Computed values

La8CoNi2Ir in P2/m, monoclinic | DFT-r2SCAN | N(E_F) with SOC 0.72 per eV per atom | E_coh (SOC) 4.48 eV atom⁻¹